Calculated properties

## Cs₂TiSe₃ in Cmcm, No. 63
MACE-MPA-0+D3(BJ) (machine-learned potential) results
atomic volume: 34 Å3/atom